Computed values

Ca2AuB (R3m)
functional: rSCAN
formation energy: -0.2 eV per atom

Ba2AlGeP (P2_1/m)
functional: PBEsol+D3(BJ)
remark: doubtful: it includes the strain energy of another functional's geometry
formation energy: -0.7 eV per atom